Calculated properties

| Crystal | Space group | System | Method | Remark | Result | experiment |
|---|---|---|---|---|---|---|
| ordered GaSb0.2As0.8 | I-4m2, #119 | - | HISS | - | volume 23.5 A^3/atom | - |
| Bi2Ca2Sr2S | I4/mmm, #139 | - | r2SCAN-L | - | E_form -1.40 eV per atom | - |
| TlNaSe2 | P-6m2, #187 | - | PBEsol | - | polycrystalline shear modulus in the Voigt-Reuss-Hill approximation 9.86 GPa; modulus of elasticity (Hill average) 26.44 GPa; second-order elastic constant C11 33.03 GPa; second-order elastic constant C12 20.81 GPa; second-order elastic constant C13 22.96 GPa; second-order elastic constant C33 59.83 GPa | - |
| As2Se3 | C2/m, #12 | +3% [100] uniaxial strain, lateral dimensions fixed | LDA | - | calculated VBM–CBM gap 0.48 eV | unstrained As2Se3 (amorphous): optical gap = 1.8 eV (300 K, optical absorption) |
| MgCN2 | R-3m | +3% uniaxial strain along [0001] | PBEsol | doubtful | c-axis lattice thermal conductivity at 300 K 28.89 W/(m·K) | - |
| SnCo2MnSc2 | P-3m1, #164 | - | r2SCAN+rVV10 | - | total magnetic moment per atom 0.82 μB per atom | - |
| Cd3ZnBe2Te6 | P1, #1 | - | PBEsol | - | average electron effective mass 0.12 m_0 | - |
| HgLiCsTe2 | Cmme, #67 | - | PET-MAD-S 1.6 (machine-learned potential) | - | polycrystalline shear modulus in the Voigt-Reuss-Hill approximation 7.60 GPa; modulus of elasticity (Hill average) 19.32 GPa; ν_VRH 0.271; longitudinal wave speed cL in a polycrystal 2.129 km/s; polycrystalline shear wave velocity 1.192 km/s; elastic Debye temperature θD 118.6 K | - |